Calculated properties

protonolysis reaction MoO₂(NH₂)Br(g) + NH₃(g) → MoO₂(NH₂)₂(g) + HBr(g) / transition-state theory with Eckart tunneling on r2SCAN-D4//ωB97X-D3(BJ) (remark: the same calculation in ωB97M-V missed its lab check on rates) / log₁₀ of the rate coefficient in cm³ molecule⁻¹ s⁻¹ at 100 °C in the high-pressure limit -20.1 / log₁₀ of the rate coefficient in cm³ molecule⁻¹ s⁻¹ at 200 °C in the high-pressure limit -18.7 / log₁₀ of the rate coefficient in cm³ molecule⁻¹ s⁻¹ at 300 °C in the high-pressure limit -17.7 / log₁₀ of the rate coefficient in cm³ molecule⁻¹ s⁻¹ at 400 °C in the high-pressure limit -17.0
gas-phase ligand exchange Rh(hfac)(CO)2 + SiH2I2 → RhI(CO)2 + SiH2IOC(CF3)(CHC(CF3)(O)), hfac: hexafluoroacetylacetonate / transition-state theory with Eckart tunneling on ωB97M-V//ωB97X-D3(BJ) (remark: not checked against measurements) / log₁₀ of the rate coefficient in cm³ molecule⁻¹ s⁻¹ at 100 °C in the high-pressure limit -25.8 / log₁₀ of the rate coefficient in cm³ molecule⁻¹ s⁻¹ at 200 °C in the high-pressure limit -23.8 / log₁₀ of the rate coefficient in cm³ molecule⁻¹ s⁻¹ at 300 °C in the high-pressure limit -22.5 / log₁₀ of the rate coefficient in cm³ molecule⁻¹ s⁻¹ at 400 °C in the high-pressure limit -21.5
protonolysis reaction SiF₃I(g) + HI(g) → SiF₂I₂(g) + HF(g) / transition-state theory with Eckart tunneling on CCSD(T)//ωB97X-D3(BJ) (remark: the same calculation in ωB97M-V missed its lab check on rates; its basis overbinds saddles with such heavy atoms, so the barrier is probably too low) / log₁₀ of the rate coefficient in cm³ molecule⁻¹ s⁻¹ at 100 °C in the high-pressure limit -39.7 / log₁₀ of the rate coefficient in cm³ molecule⁻¹ s⁻¹ at 200 °C in the high-pressure limit -34.1 / log₁₀ of the rate coefficient in cm³ molecule⁻¹ s⁻¹ at 300 °C in the high-pressure limit -30.4 / log₁₀ of the rate coefficient in cm³ molecule⁻¹ s⁻¹ at 400 °C in the high-pressure limit -27.8
the gas-phase protolysis B(CH3)3 + N2H4 → B(CH3)2(NHNH2) + CH4 / transition-state theory with Eckart tunneling on CCSD(T)//ωB97X-D3(BJ) (remark: the same calculation in ωB97M-V missed its lab check on rates) / log₁₀ of the rate coefficient in cm³ molecule⁻¹ s⁻¹ at 100 °C in the high-pressure limit -26.7 / log₁₀ of the rate coefficient in cm³ molecule⁻¹ s⁻¹ at 200 °C in the high-pressure limit -24.2 / log₁₀ of the rate coefficient in cm³ molecule⁻¹ s⁻¹ at 300 °C in the high-pressure limit -22.5 / log₁₀ of the rate coefficient in cm³ molecule⁻¹ s⁻¹ at 400 °C in the high-pressure limit -21.2
abstraction reaction Si(CH₃)₄ + H → Si(CH₂)(CH₃)₃ + H₂ in the gas phase / transition-state theory with Eckart tunneling on PW6B95-D3(BJ)//ωB97X-D3(BJ) / log₁₀ of the rate coefficient in cm³ molecule⁻¹ s⁻¹ at 100 °C in the high-pressure limit -13.7 / log₁₀ of the rate coefficient in cm³ molecule⁻¹ s⁻¹ at 200 °C in the high-pressure limit -12.9 / log₁₀ of the rate coefficient in cm³ molecule⁻¹ s⁻¹ at 300 °C in the high-pressure limit -12.3 / log₁₀ of the rate coefficient in cm³ molecule⁻¹ s⁻¹ at 400 °C in the high-pressure limit -11.9
protonolysis reaction Al(C₂H₅)(CH₃O)₂(g) + CH₃OH(g) → Al(CH₃O)₃(g) + C₂H₆(g) / transition-state theory with Eckart tunneling on ωB97M-V//ωB97X-D3(BJ) (remark: this method missed its lab check on rates; overstated, as the saddle lies below the reactants) / log₁₀ of the rate coefficient in cm³ molecule⁻¹ s⁻¹ at 100 °C in the high-pressure limit -13.3 / log₁₀ of the rate coefficient in cm³ molecule⁻¹ s⁻¹ at 200 °C in the high-pressure limit -13.6 / log₁₀ of the rate coefficient in cm³ molecule⁻¹ s⁻¹ at 300 °C in the high-pressure limit -13.7 / log₁₀ of the rate coefficient in cm³ molecule⁻¹ s⁻¹ at 400 °C in the high-pressure limit -13.8
abstraction reaction IrH(CO)₄ + O → Ir(CO)₄ + OH in the gas phase / transition-state theory with Eckart tunneling on r2SCAN-D4//ωB97X-D3(BJ) (remark: not checked against measurements; overstated, as the saddle lies below the reactants; strong spin-orbit coupling is left out) / log₁₀ of the rate coefficient in cm³ molecule⁻¹ s⁻¹ at 100 °C in the high-pressure limit -9.5 / log₁₀ of the rate coefficient in cm³ molecule⁻¹ s⁻¹ at 200 °C in the high-pressure limit -9.8 / log₁₀ of the rate coefficient in cm³ molecule⁻¹ s⁻¹ at 300 °C in the high-pressure limit -10.0 / log₁₀ of the rate coefficient in cm³ molecule⁻¹ s⁻¹ at 400 °C in the high-pressure limit -10.2
gas-phase reaction HfCl4 + Si(OH)3(Si(OH)3) → Hf(Si(OH)3)Cl3 + SiCl(OH)3, second reactant: a molecular model of an oxygen vacancy, which is an Si-Si bond; surface modeled: silica / transition-state theory with Eckart tunneling on r2SCAN-D4//ωB97X-D3(BJ) (remark: not checked against measurements; the pair has a much lower bound form, so the molecule may stay on the site instead; another of the model's groups binds in the highest saddle, which may lie too low; a lower saddle may exist; the pair may be trapped as a complex) / log₁₀ of the rate coefficient in cm³ molecule⁻¹ s⁻¹ at 100 °C in the high-pressure limit -25.0 / log₁₀ of the rate coefficient in cm³ molecule⁻¹ s⁻¹ at 200 °C in the high-pressure limit -23.1 / log₁₀ of the rate coefficient in cm³ molecule⁻¹ s⁻¹ at 300 °C in the high-pressure limit -21.9 / log₁₀ of the rate coefficient in cm³ molecule⁻¹ s⁻¹ at 400 °C in the high-pressure limit -21.0
gas-phase protolysis Ni(CH2CHCH2)Cp + PH3 → Ni(PH2)Cp + CH3CHCH2 / transition-state theory with Eckart tunneling on ωB97M-V//ωB97X-D3(BJ) (remark: this method missed its lab check on rates; needs a change of spin, so may be far slower) / log10 k (k in cm³ molecule⁻¹ s⁻¹, 100 °C, singlet path, high-pressure limit) -24.9 / log10 k (k in cm³ molecule⁻¹ s⁻¹, 200 °C, singlet path, high-pressure limit) -22.7 / log10 k (k in cm³ molecule⁻¹ s⁻¹, 300 °C, singlet path, high-pressure limit) -21.1 / log10 k (k in cm³ molecule⁻¹ s⁻¹, 400 °C, singlet path, high-pressure limit) -19.9
the gas-phase ligand exchange ZrH2F2 + SiH4 → ZrH3F + SiH3F / transition-state theory with Eckart tunneling on r2SCAN-D4//ωB97X-D3(BJ) (remark: not checked against measurements) / log₁₀ of the rate coefficient in cm³ molecule⁻¹ s⁻¹ at 100 °C in the high-pressure limit -27.0 / log₁₀ of the rate coefficient in cm³ molecule⁻¹ s⁻¹ at 200 °C in the high-pressure limit -24.0 / log₁₀ of the rate coefficient in cm³ molecule⁻¹ s⁻¹ at 300 °C in the high-pressure limit -22.1 / log₁₀ of the rate coefficient in cm³ molecule⁻¹ s⁻¹ at 400 °C in the high-pressure limit -20.8
protonolysis reaction SiH(CH₃)(OH)₂(g) + H₂O(g) → SiH(OH)₃(g) + CH₄(g) / transition-state theory with Eckart tunneling on r2SCAN-D4//ωB97X-D3(BJ) (remark: the same calculation in ωB97M-V missed its lab check on rates) / log₁₀ of the rate coefficient in cm³ molecule⁻¹ s⁻¹ at 100 °C in the high-pressure limit -33.4 / log₁₀ of the rate coefficient in cm³ molecule⁻¹ s⁻¹ at 200 °C in the high-pressure limit -29.5 / log₁₀ of the rate coefficient in cm³ molecule⁻¹ s⁻¹ at 300 °C in the high-pressure limit -27.0 / log₁₀ of the rate coefficient in cm³ molecule⁻¹ s⁻¹ at 400 °C in the high-pressure limit -25.1
gas-phase oxidative addition of CH₄ to Co(CH₂CHCH₂)(CO)₂ to form CoH(CH₂CHCH₂)(CH₃)(CO)₂ / transition-state theory with Eckart tunneling on PW6B95-D3(BJ)//ωB97X-D3(BJ) (remark: the same calculation in ωB97M-V missed its lab check on rates; may be far slower at low pressure) / log₁₀ of the rate coefficient in cm³ molecule⁻¹ s⁻¹ at 100 °C in the high-pressure limit -33.2 / log₁₀ of the rate coefficient in cm³ molecule⁻¹ s⁻¹ at 200 °C in the high-pressure limit -29.0 / log₁₀ of the rate coefficient in cm³ molecule⁻¹ s⁻¹ at 300 °C in the high-pressure limit -26.2 / log₁₀ of the rate coefficient in cm³ molecule⁻¹ s⁻¹ at 400 °C in the high-pressure limit -24.2